PtAu2 (space group No. 139), neutral point defect V_Pt, 27-atom host supercell, Au-rich regime; PET-OMat-S (machine-learned potential); E_f 0.61 eV
Sn4S3Se4Te (space group Pm), neutral Sn vacancy (next to 4 S and 2 Se), 24-atom cell, from the pure elements; r²SCAN+D3(BJ); E_f 4.45 eV
ordered GaP0.25As0.75 (space group No. 8), neutral point defect As_P (site 1 of 2), 32-atom supercell, referenced to the pure elements; HSE06 (remark: doubtful: it includes the strain energy of another functional's geometry); E_f 0.10 eV
PtAl4Si (space group No. 123), neutral point defect V_Pt, 24-atom supercell, referenced to the pure elements; PBEsol; E_f 4.56 eV
Nb4VC2N3 (space group Amm2), neutral Nb vacancy (site 2 of 4), 50-atom cell, from the pure elements; PBEsol; E_f 3.33 eV
Zr4Ti3N7 (space group P-1), neutral N vacancy (next to 6 Zr), 28-atom cell, from the pure elements; MS1 (remark: doubtful: it includes the strain energy of another functional's geometry); E_f 3.17 eV
Li4NpO5 (space group No. 87), neutral point defect H_i, 30-atom supercell, referenced to the pure elements; r2SCAN (remark: doubtful: it includes the strain energy of another functional's geometry); E_f 0.46 eV
LaY2AlC (space group P4/mmm), neutral Al-on-La antisite, 40-atom cell, from the pure elements; r²SCAN+SOC; E_f 1.33 eV
WTi2IrO8 (space group No. 35), neutral point defect V_Ti (site 2 of 2), 24-atom supercell, referenced to the pure elements; SCAN+rVV10 (remark: doubtful: it includes the strain energy of another functional's geometry); E_f 8.76 eV
Rb2NaZrOF5 (space group No. 107), neutral point defect Na_Rb, 30-atom supercell, referenced to the pure elements; optB88-vdW (remark: doubtful: it includes the strain energy of another functional's geometry); E_f 0.82 eV
ScNiZn3 (space group No. 221), neutral point defect Zn_i, 30-atom supercell, referenced to the pure elements; LDA (remark: doubtful: it includes the strain energy of another functional's geometry); E_f 0.56 eV
Cd6Zn2SSe7 (space group No. 156), neutral point defect S_Se (site 1 of 7), 48-atom supercell, referenced to the pure elements; PBEsol; E_f -0.05 eV
Sc4CoSb (space group No. 15), neutral point defect Sb_Sc (13-fold site), 24-atom supercell, referenced to the pure elements; r²SCAN+SOC (remark: doubtful: it includes the strain energy of another functional's geometry); E_f -2.00 eV
Pb5SnS5Se (space group No. 6), neutral point defect Se_S (site 5 of 5), 24-atom supercell, referenced to the pure elements; HSE06 (remark: doubtful: it includes the strain energy of another functional's geometry); E_f -0.09 eV
Ga3Al5As8 (space group Pm), neutral Al vacancy (site 3 of 5), 32-atom cell, from the pure elements; PET-OMat-S (machine-learned potential); E_f 3.70 eV
Co2AlGe (space group No. 123), neutral point defect V_Al, 32-atom supercell, referenced to the pure elements; HSE06 (remark: doubtful: it includes the strain energy of another functional's geometry); E_f 2.08 eV